Relaxed structures from a DFT study of these cases:
- an O vacancy with added F near the interface of SiO2 on the polar faces of 4H-SiC
- an O vacancy near the interface of SiO2 on the polar faces of 4H-SiC

They can include metastable forms and reference structures, such as a clean host or a free molecule. Learned potentials proposed many of the starting structures, and made any amorphous part.

A periodic cell (C91FH8O62Si120, charge -1), relaxed in HSE06:
282
Lattice="11.0972 0 0 -0.4268 11.089 0 -0.8096 0.6209 25.9901" pbc="T T T"
C 4.061 4.638 0.508
C 3.17 7.632 0.632
C 7.969 1.059 0.732
C 4.94 1.637 0.652
C 0.974 5.31 0.727
C 6.156 6.868 0.709
C 8.272 9.04 0.701
C 10.853 0.122 0.775
C 1.889 2.388 0.77
C 10.018 3.061 0.801
C 7.035 3.898 0.786
C 9.19 6.078 0.806
C 0.185 8.298 0.812
C 5.309 9.824 0.788
C 2.32 10.569 0.772
Si 3.632 2.901 1.235
Si 2.755 5.859 1.173
Si 5.736 5.135 1.296
Si 7.856 7.33 1.347
Si 4.877 8.092 1.334
Si 1.898 8.825 1.348
Si 7.038 10.335 1.272
Si 1.46 0.667 1.389
Si 6.6 2.182 1.354
Si 0.61 3.588 1.391
Si 8.742 4.329 1.391
Si -0.222 6.592 1.441
Si 9.981 9.508 1.376
Si 4.037 11.049 1.367
Si 9.637 1.374 1.501
C 2.754 5.846 3.128
C 6.597 2.155 3.241
C 3.623 2.9 3.166
C 5.729 5.114 3.198
C 7.878 7.323 3.233
C 4.879 8.076 3.22
C 1.907 8.808 3.237
C 7.037 10.318 3.193
C 4.038 11.039 3.246
C 1.47 0.671 3.268
C 9.604 1.392 3.337
C 0.622 3.613 3.269
C 8.738 4.362 3.265
C -0.218 6.575 3.295
C 10 9.524 3.261
Si 5.311 3.389 3.845
Si 2.345 4.128 3.823
Si 4.45 6.344 3.824
Si 6.594 8.575 3.833
Si 6.173 0.432 3.863
Si 3.187 1.181 3.859
Si 0.212 1.899 3.924
Si 8.3 2.637 3.891
Si 10.448 4.847 3.894
Si 7.439 5.598 3.853
Si 1.501 7.074 3.853
Si 9.584 7.807 3.888
Si 3.609 9.31 3.867
Si 0.62 10.028 3.882
Si 8.728 10.754 3.9
C 5.313 3.379 5.744
C 2.346 4.124 5.735
C 7.443 5.595 5.745
C 4.455 6.342 5.728
C 1.497 7.072 5.748
C 6.592 8.565 5.733
C 6.171 0.416 5.754
C 3.185 1.172 5.761
C 0.202 1.896 5.797
C 8.297 2.631 5.771
C 10.445 4.848 5.772
C 9.587 7.806 5.769
C 3.609 9.304 5.76
C 0.623 10.029 5.775
C 8.725 10.754 5.779
Si 1.483 0.667 6.406
Si 9.58 1.394 6.387
Si 6.586 2.136 6.379
Si 3.614 2.891 6.39
Si 0.643 3.627 6.384
Si 8.729 4.36 6.373
Si 5.729 5.109 6.36
Si 2.765 5.841 6.384
Si -0.213 6.577 6.371
Si 7.866 7.326 6.359
Si 4.887 8.066 6.369
Si 1.909 8.797 6.39
Si 10.012 9.53 6.399
Si 7.016 10.277 6.395
Si 4.038 11.026 6.392
C 8.732 4.353 8.249
C 5.725 5.106 8.241
C -0.209 6.577 8.244
C 7.863 7.329 8.232
C 1.48 0.668 8.294
C 9.577 1.388 8.257
C 6.58 2.123 8.259
C 3.613 2.881 8.288
C 0.647 3.624 8.26
C 2.76 5.836 8.28
C 4.888 8.062 8.261
C 1.909 8.795 8.277
C 10.012 9.532 8.28
C 7.013 10.278 8.284
C 4.035 11.02 8.286
Si 6.992 3.854 8.837
Si 9.165 6.111 8.824
Si 7.874 0.916 8.918
Si 4.881 1.65 8.948
Si 1.91 2.397 8.935
Si 10.043 3.102 8.853
Si 4.033 4.601 8.925
Si 1.054 5.34 8.917
Si 6.165 6.825 8.883
Si 3.19 7.561 8.914
Si 0.199 8.296 8.9
Si 8.295 9.043 8.9
Si 5.307 9.783 8.922
Si 2.333 10.521 8.92
Si -0.663 11.263 8.911
C 10.055 3.086 10.711
C 6.984 3.84 10.684
C 9.165 6.113 10.669
C 7.876 0.919 10.823
C 1.906 2.4 10.841
C 4.035 4.595 10.831
C 1.052 5.331 10.825
C 6.167 6.818 10.771
C 3.194 7.558 10.81
C 0.194 8.286 10.784
C 8.29 9.039 10.788
C 5.304 9.781 10.821
C 2.328 10.519 10.804
C -0.669 11.267 10.798
C 4.876 1.647 10.875
Si 8.733 4.347 11.094
Si 1.471 0.665 11.422
Si 5.771 5.082 11.389
Si -0.255 6.552 11.402
Si 7.881 7.289 11.381
Si 4.905 8.049 11.45
Si 1.899 8.789 11.413
Si 10.01 9.532 11.388
Si 7.015 10.276 11.437
Si 9.586 1.419 11.458
Si 6.604 2.159 11.459
Si 3.593 2.888 11.531
Si 0.603 3.61 11.478
Si 2.766 5.836 11.458
Si 4.019 10.998 11.494
C 8.741 4.328 12.816
C 10.009 9.54 13.245
C 1.468 0.656 13.276
C 5.815 5.066 13.263
C -0.28 6.52 13.3
C 7.899 7.254 13.267
C 1.887 8.784 13.276
C 7.012 10.275 13.319
C 9.578 1.442 13.424
C 6.616 2.172 13.385
C 0.56 3.607 13.437
C 2.787 5.852 13.355
C 4.93 8.039 13.366
C 4.015 10.98 13.414
C 3.564 2.901 13.509
Si 7.634 5.424 13.788
Si 9.591 7.8 13.838
Si 8.353 2.871 13.875
Si 10.192 4.781 13.853
Si 4.561 6.292 13.916
Si 1.43 7.069 13.901
Si 6.662 8.516 13.941
Si 0.613 10.016 13.873
Si 8.725 10.762 13.916
Si 6.166 0.426 13.984
Si 3.131 1.112 14.035
Si 0.219 1.838 14.025
Si 5.339 3.404 13.975
Si 3.578 9.203 14.005
Si 2.235 4.207 14.076
C 8.712 4.4 15.132
H 1.284 7.162 15.348
O 4.818 6.156 15.537
O 9.52 7.926 15.461
O 0.631 10.113 15.507
O 8.728 10.5 15.537
O 6.072 0.466 15.598
O 5.498 3.628 15.598
O 6.982 8.555 15.563
O 3.44 8.904 15.593
O 2.867 0.928 15.657
O 0.384 1.564 15.67
O 1.958 4.587 15.669
Si 8.474 8.992 16.111
H 8.691 4.441 16.217
Si 1.438 0.404 16.305
Si 5.164 4.911 16.529
H 10.352 1.78 17.072
Si 2.383 5.262 17.107
O 2.501 6.873 17.119
Si 3.244 8.342 17.122
Si 6.191 0.798 17.171
O 7.403 1.852 17.342
O 3.835 4.612 17.388
O 4.844 1.52 17.719
O 6.235 5.215 17.688
O 4.74 8.14 17.721
O 8.725 8.968 17.663
O 9.969 1.629 17.943
O 6.052 10.48 17.917
O 0.899 11.254 17.888
O 2.542 9.465 17.989
O 1.467 4.728 18.328
Si 8.568 2.231 18.399
O 8.685 3.853 18.542
Si 5.604 9.111 18.678
O 8.88 6.556 18.796
F 0.604 8.52 18.888
Si 8.45 8.112 19.004
Si 1.268 10.016 19.029
Si 4.407 2.204 19.123
O 2.851 2.645 19.168
O 6.849 8.234 19.207
Si 5.795 4.993 19.277
O 5.347 3.455 19.484
Si 8.62 5.14 19.531
Si 1.802 3.779 19.614
H 4.759 5.927 19.706
O 8.151 1.521 19.789
O 4.758 9.532 19.967
O 4.671 1.095 20.247
O 0.426 3.121 20.152
O 7.13 5.207 20.163
O 9.234 8.794 20.198
O 2.311 10.409 20.322
O 9.695 4.938 20.714
Si -0.743 9.922 20.678
Si 3.874 10.671 20.669
O 2.405 4.654 20.872
Si 8.685 1.194 21.277
Si -0.585 3.673 21.303
O 9.323 11.085 21.323
O 9.472 2.543 21.76
O 1.07 6.725 21.764
O -0.153 9.105 22.034
O 7.331 0.93 22.177
Si 1.636 5.266 22.168
O 4.483 10.664 22.194
O 0.381 4.259 22.491
Si 0.212 7.719 22.714
Si 5.601 11.506 23.012
O 9.997 6.859 23.22
O 2.534 5.481 23.505
O 5.214 1.547 23.824
O 1.157 7.943 24.037
O 8.85 4.499 24.134
O 4.151 3.705 24.249
O 9.77 2.056 24.344
O 5.073 6.004 24.323
O 3.94 8.2 24.287
O 6.683 8.245 24.307
O 6.154 10.644 24.263
O 2.622 1.607 24.39
O 2.401 10.14 24.365
O 8.706 10.4 24.361
O 0.003 11.261 24.36
Si 9.62 5.922 24.468
Si 3.68 5.175 24.603
Si 4.091 2.201 24.747
Si 5.317 7.524 24.83
Si 2.44 8.579 24.765
Si 7.308 9.689 24.827
Si 1.502 11.338 24.917
Si 9.633 11.646 24.896
Si 8.806 3.149 25.059
O 7.452 2.167 25.35
O -0.083 5.681 25.307
O 8.583 6.795 25.371
H 0.996 3.015 25.667
H 6.252 4.505 25.682
H -0.641 8.869 25.708
H 4.47 10.457 25.685

A periodic cell (C91FH8O62Si120, charge -1), relaxed in HSE06:
282
Lattice="11.0972 0 0 -0.4268 11.089 0 -0.8096 0.6209 25.9901" pbc="T T T"
C 4.042 4.633 0.52
C 4.918 1.638 0.672
C 0.955 5.297 0.743
C 6.131 6.858 0.736
C 3.153 7.627 0.654
C 8.259 9.035 0.714
C 10.843 0.122 0.799
C 7.951 1.045 0.754
C 1.875 2.383 0.783
C 10 3.052 0.814
C 7.019 3.89 0.796
C 9.171 6.07 0.819
C 0.17 8.293 0.823
C 5.295 9.817 0.794
C 2.307 10.562 0.783
Si 2.738 5.852 1.188
Si 3.614 2.9 1.253
Si 5.719 5.126 1.311
Si 7.025 10.325 1.284
Si 1.451 0.664 1.404
Si 6.584 2.175 1.367
Si 0.594 3.578 1.406
Si 8.724 4.322 1.405
Si -0.239 6.587 1.448
Si 7.838 7.325 1.355
Si 4.86 8.088 1.352
Si 1.882 8.821 1.363
Si 9.966 9.503 1.389
Si 4.024 11.044 1.376
Si 9.621 1.367 1.522
C 2.743 5.843 3.137
C 6.587 2.153 3.25
C 3.613 2.9 3.176
C 5.719 5.11 3.209
C 7.869 7.32 3.239
C 4.869 8.076 3.231
C 1.898 8.807 3.247
C 7.027 10.314 3.202
C 1.464 0.67 3.278
C 0.612 3.609 3.28
C 8.728 4.359 3.274
C -0.227 6.573 3.3
C 9.992 9.523 3.27
C 4.029 11.037 3.253
C 9.595 1.39 3.351
Si 2.335 4.127 3.832
Si 4.441 6.342 3.832
Si 6.586 8.573 3.841
Si 6.166 0.429 3.87
Si 3.18 1.18 3.867
Si 0.205 1.896 3.934
Si 8.291 2.635 3.9
Si 5.303 3.387 3.854
Si 10.439 4.846 3.9
Si 7.431 5.597 3.86
Si 1.492 7.073 3.859
Si 9.575 7.805 3.894
Si 3.6 9.309 3.876
Si 0.612 10.027 3.89
Si 8.719 10.751 3.908
C 5.311 3.381 5.748
C 2.343 4.127 5.738
C 7.44 5.598 5.748
C 4.452 6.345 5.731
C 1.494 7.075 5.75
C 6.589 8.567 5.737
C 6.169 0.418 5.757
C 3.184 1.175 5.764
C 0.2 1.899 5.802
C 8.295 2.634 5.775
C 10.442 4.851 5.774
C 9.584 7.809 5.772
C 3.606 9.307 5.764
C 0.62 10.031 5.779
C 8.723 10.756 5.783
Si 1.482 0.67 6.407
Si 9.578 1.397 6.388
Si 6.585 2.139 6.38
Si 3.613 2.895 6.391
Si 0.641 3.631 6.384
Si 8.727 4.363 6.375
Si 5.729 5.113 6.362
Si 2.763 5.846 6.385
Si -0.215 6.58 6.372
Si 7.865 7.33 6.362
Si 4.885 8.069 6.371
Si 1.907 8.8 6.392
Si 10.01 9.533 6.401
Si 7.015 10.279 6.398
Si 4.037 11.029 6.394
C 8.736 4.361 8.246
C 5.73 5.114 8.238
C -0.206 6.585 8.242
C 7.867 7.336 8.231
C 1.484 0.674 8.29
C 9.581 1.395 8.254
C 6.585 2.129 8.257
C 3.618 2.889 8.283
C 0.65 3.632 8.255
C 2.764 5.845 8.276
C 4.892 8.067 8.259
C 1.912 8.801 8.275
C 10.016 9.539 8.278
C 7.019 10.284 8.282
C 4.04 11.026 8.283
Si 10.047 3.109 8.847
Si 6.997 3.861 8.832
Si 9.169 6.119 8.821
Si 7.88 0.922 8.914
Si 4.888 1.656 8.94
Si 1.915 2.406 8.925
Si 4.039 4.612 8.917
Si 1.059 5.35 8.911
Si 6.171 6.834 8.882
Si 3.194 7.569 8.913
Si 0.204 8.304 8.899
Si 8.302 9.05 8.9
Si 5.314 9.788 8.917
Si 2.338 10.527 8.914
Si -0.659 11.27 8.906
C 10.064 3.098 10.701
C 6.994 3.851 10.676
C 9.175 6.125 10.663
C 7.888 0.928 10.815
C 1.918 2.415 10.822
C 4.048 4.613 10.815
C 1.063 5.346 10.813
C 6.178 6.832 10.768
C 3.204 7.571 10.808
C 0.205 8.298 10.781
C 8.305 9.049 10.786
C 5.319 9.788 10.811
C 2.338 10.529 10.793
C -0.659 11.279 10.788
C 4.889 1.656 10.859
Si 8.744 4.358 11.085
Si 1.482 0.68 11.401
Si 6.616 2.168 11.446
Si 5.783 5.096 11.379
Si -0.245 6.565 11.394
Si 7.893 7.302 11.376
Si 4.915 8.061 11.448
Si 1.909 8.803 11.413
Si 10.025 9.547 11.387
Si 7.029 10.285 11.429
Si 9.599 1.431 11.45
Si 3.61 2.906 11.5
Si 0.615 3.625 11.459
Si 2.776 5.849 11.45
Si 4.033 11.003 11.474
C 8.755 4.342 12.805
C 1.49 0.682 13.244
C 5.833 5.082 13.25
C 10.034 9.563 13.246
C 2.8 5.865 13.347
C -0.268 6.536 13.287
C 7.917 7.27 13.262
C 1.896 8.801 13.276
C 7.033 10.287 13.307
C 9.598 1.459 13.413
C 6.635 2.182 13.369
C 0.577 3.628 13.404
C 4.942 8.053 13.366
C 4.037 10.985 13.383
C 3.594 2.926 13.451
Si 10.209 4.795 13.837
Si 7.652 5.439 13.778
Si 9.611 7.82 13.827
Si 8.371 2.885 13.864
Si 5.361 3.418 13.948
Si 4.574 6.303 13.906
Si 1.44 7.082 13.892
Si 6.678 8.531 13.933
Si 0.639 10.055 13.879
Si 8.744 10.782 13.906
Si 6.181 0.433 13.96
Si 3.17 1.146 13.957
Si 0.245 1.869 13.999
Si 2.259 4.205 14.042
Si 3.585 9.213 14.009
C 8.732 4.412 15.119
H 1.282 7.155 15.338
O 4.831 6.159 15.525
O 9.546 7.949 15.45
O 0.694 10.216 15.505
O 8.744 10.525 15.528
O 6.081 0.452 15.571
O 2.964 1.026 15.569
O 0.444 1.646 15.637
O 5.532 3.632 15.571
O 2.002 4.517 15.647
O 7.004 8.57 15.555
O 3.422 8.898 15.597
Si 8.496 9.017 16.092
H 8.713 4.45 16.204
Si 1.554 0.531 16.261
Si 5.2 4.914 16.505
Si 6.217 0.763 17.143
H 10.44 1.736 17.145
Si 2.421 5.178 17.084
O 2.499 6.784 17.068
Si 3.175 8.281 17.106
O 7.457 1.784 17.309
O 3.89 4.576 17.378
O 6.284 5.261 17.64
O 8.75 8.972 17.647
O 4.894 1.505 17.714
O 4.663 8.134 17.739
O 1.218 11.513 17.827
O 6.065 10.428 17.865
O 10.007 1.543 17.984
O 2.314 9.246 17.996
O 1.523 4.632 18.313
Si 8.602 2.177 18.377
O 8.727 3.803 18.471
Si 5.594 9.08 18.648
O 8.942 6.497 18.654
Si 8.432 8.019 18.896
Si 1.259 10.162 19.012
Si 4.544 2.206 19.136
O 6.837 8.141 19.095
Si 5.879 5.022 19.235
O 3.002 2.655 19.281
O 5.487 3.474 19.418
Si 8.696 5.099 19.441
Si 1.889 3.746 19.634
H 4.834 5.93 19.7
O 8.134 1.538 19.79
O 4.851 9.545 19.982
O 7.228 5.234 20.106
O 9.218 8.615 20.145
O 0.527 3.056 20.172
O 2.458 10.63 20.229
O 4.952 1.135 20.253
O 9.785 4.894 20.611
Si 3.99 10.742 20.648
O 2.421 4.712 20.862
Si 8.599 1.261 21.3
Si -0.518 3.642 21.264
O 9.104 11.029 21.388
Si 9.311 9.445 21.491
O 9.53 2.519 21.735
O 1.053 6.76 21.788
O 7.278 1.085 22.234
Si 1.643 5.291 22.16
O -0.425 9.019 22.25
O 4.517 10.689 22.203
F 8.064 8.923 22.332
O 0.401 4.264 22.469
Si 0.164 7.636 22.81
Si 5.588 11.543 23.051
O 9.978 6.719 23.229
O 2.522 5.509 23.51
O 5.188 1.54 23.895
O 8.792 4.453 24.149
O 1.117 7.918 24.096
O 4.096 3.699 24.25
O 5.058 5.989 24.347
O 3.907 8.174 24.307
O 6.175 10.652 24.26
O 2.595 1.597 24.409
O 9.754 2.044 24.354
O 6.645 8.233 24.377
O 2.369 10.119 24.368
O 8.712 10.399 24.411
O -0.013 11.255 24.374
Si 9.582 5.848 24.508
Si 3.656 5.175 24.616
Si 4.052 2.206 24.78
Si 2.418 8.566 24.795
Si 7.301 9.676 24.836
Si 5.285 7.509 24.865
Si 1.486 11.325 24.929
Si 9.628 11.648 24.932
Si 8.778 3.116 25.083
O -0.107 5.636 25.329
O 7.436 2.137 25.371
O 8.567 6.766 25.382
H 0.984 3.011 25.68
H 6.237 4.5 25.692
H -0.655 8.871 25.719
H 4.46 10.45 25.691
